Crystal	Symmetry	Case	Functional	Remark	Calculated energy gap between occupied and unoccupied states [eV]
hexagonal WO3	P6/mmm	manganese-on-tungsten substitution, 1 out of 6	HSE06	doubtful: the k-mesh, or the interpolation on it, may be too coarse	0.239